## β-Mo2N(001)/orthorhombic PbZrO3(001) junction
r²SCAN+rVV10 results
remark: this method failed a lab check: work of separation
work of interfacial separation: 2.75 J m-2

## tetragonal Bi2O2Se(101)/orthorhombic AgCu2PS4(010) junction
r²SCAN+rVV10 results
work of interfacial separation: 0.43 J m-2
shortest nearest-neighbour distance across the interface: 2.04 Å
interfacial dipole shift: -0.90 eV

## tetragonal InGaP2(112) [zincblende (110)]/tetragonal CdSiAs2(110) junction, coincidence cell 3
r²SCAN+rVV10 results
work of separation (WoS): 1.62 J m-2
smallest atom-to-atom distance between the two slabs: 2.29 Å
potential step due to the interface dipole: 0.05 eV

## rhombohedral LaAlO3(11-20)/orthorhombic YAlO3(001) junction
r²SCAN+rVV10 results
work of interfacial separation: 3.89 J m-2
shortest nearest-neighbour distance across the interface: 1.87 Å
interfacial dipole shift: -0.03 eV

## P63/mcm Zr5Si3(10-10) on F-43m CdTe(110)
r²SCAN+rVV10 results
remark: this method failed a lab check: work of separation
work of interfacial separation: 1.88 J m-2

## Pm-3m LaPb3(100) on I4/mmm Ba2HfS4(001)
r²SCAN+rVV10 results
remark: this method failed a lab check: work of separation
work of interfacial separation: 1.11 J m-2

## tetragonal KInTe2(211)/hexagonal GdInO3(10-10) junction
r²SCAN+rVV10 results
work of interfacial separation: 0.68 J m-2
shortest nearest-neighbour distance across the interface: 2.13 Å
interfacial dipole shift: 0.33 eV

## monoclinic MoO2(10-1)/cubic RbAu(110) junction
r²SCAN+rVV10 results
remark: this method failed a lab check: work of separation
work of interfacial separation: 0.81 J m-2

## R-3c Fe2O3(0001) on R-3m Sb2Te3(0001)
r²SCAN+rVV10 results
work of interfacial separation: 0.61 J m-2
shortest nearest-neighbour distance across the interface: 2.76 Å
interfacial dipole shift: 0.11 eV

## W(110)/MoSi2(101) (molybdenum disilicide structure) interface
r²SCAN+rVV10 results
work of separation (WoS): 4.60 J m-2
interfacial work of adhesion (bounded above by 2γ of the metal): 4.60 J m-2
Young–Dupré contact angle: 80 °
equilibrium interface separation d_eq: 1.88 Å

## perovskite YScO3(001)/cubic InSb(110) junction
r²SCAN+rVV10 results
work of interfacial separation: 0.64 J m-2
shortest nearest-neighbour distance across the interface: 2.19 Å
interfacial dipole shift: -0.84 eV

## cubic AlAs(100)/defect chalcopyrite ZnIn2Te4(100) junction
r²SCAN+rVV10 results
work of interfacial separation: 1.40 J m-2
shortest nearest-neighbour distance across the interface: 2.40 Å
interfacial dipole shift: 0.65 eV

## D03 LaMg3(110)/cubic VN(100) junction
r²SCAN+rVV10 results
work of interfacial separation: 1.96 J m-2
shortest nearest-neighbour distance across the interface: 2.11 Å
Φ(LaMg3) − Φ(VN): -0.05 eV

## Ag(001)/WC-terminated W2C(110) (ζ-Fe2N structure) interface
r²SCAN+rVV10 results
work of separation (WoS): 2.32 J m-2
interfacial work of adhesion (bounded above by 2γ of the metal): 2.32 J m-2
Young–Dupré contact angle: 38 °
equilibrium interface separation d_eq: 1.72 Å

## rock-salt ThP(100)/hexagonal Zr5Si3(10-10) junction
r²SCAN+rVV10 results
work of interfacial separation: 2.61 J m-2
shortest nearest-neighbour distance across the interface: 2.64 Å
Φ(ThP) − Φ(Zr5Si3): -0.76 eV

## Fddd TiSi2(010) on Im-3m Mo(110)
r²SCAN+rVV10 results
work of interfacial separation: 4.23 J m-2
shortest nearest-neighbour distance across the interface: 2.40 Å
Φ(TiSi2) − Φ(Mo): -0.25 eV

## hexagonal NbN(10-10)/tetragonal Hf3Te2(001) junction
r²SCAN+rVV10 results
work of interfacial separation: 0.50 J m-2
shortest nearest-neighbour distance across the interface: 3.07 Å
Φ(NbN) − Φ(Hf3Te2): 1.45 eV

## P-6m2 TaN(10-10) on Fm-3m ThN(100)
r²SCAN+rVV10 results
work of interfacial separation: 2.48 J m-2
shortest nearest-neighbour distance across the interface: 2.47 Å
Φ(TaN) − Φ(ThN): 3.18 eV

## Fm-3m VN(100) on P4/mbm Nb3B2(100)
r²SCAN+rVV10 results
work of interfacial separation: 2.90 J m-2
shortest nearest-neighbour distance across the interface: 2.09 Å
Φ(VN) − Φ(Nb3B2): -0.20 eV

## tetragonal TiAl3(101)/MAX-phase V2GaC(0001) junction
r²SCAN+rVV10 results
work of interfacial separation: 4.15 J m-2
shortest nearest-neighbour distance across the interface: 2.48 Å
Φ(TiAl3) − Φ(V2GaC): -0.43 eV

## β-Ta2N(11-2-1)/rock-salt TbAs(100) junction
r²SCAN+rVV10 results
work of interfacial separation: 2.01 J m-2
shortest nearest-neighbour distance across the interface: 2.47 Å
Φ(Ta2N) − Φ(TbAs): 0.34 eV

## cubic LaB6(111)/rhombohedral YOF(0001) junction
r²SCAN+rVV10 results
remark: this method failed a lab check: work of separation
work of interfacial separation: 0.50 J m-2

## CsCl-type NdHg(111)/monoclinic Nb2O5(100) junction
r²SCAN+rVV10 results
remark: this method failed a lab check: work of separation
work of interfacial separation: 1.96 J m-2

## orthorhombic ScGe(010)/cubic Ge(110) junction
r²SCAN+rVV10 results
remark: this method failed a lab check: work of separation
work of interfacial separation: 1.81 J m-2